{"compound": "KHfO3", "space_group": "C2/c", "method": "LAK", "remark": "doubtful: it includes the strain energy of another functional's geometry", "ΔEf [eV per atom]": -2.84}
{"compound": "Bi4YIn3O12", "space_group": "P1", "method": "r²SCAN", "ΔEf [eV per atom]": -1.82}
{"compound": "ordered Mg0.5Zn0.5Sn2O3", "space_group": "Cm", "system": "sheet, 1L", "method": "MS0", "remark": "doubtful: it includes the strain energy of another functional's geometry", "ΔEf [eV per atom]": -1.44}
{"compound": "VSiGe", "space_group": "P3112", "method": "GGA-PBEsol", "ΔEf [eV per atom]": -0.40}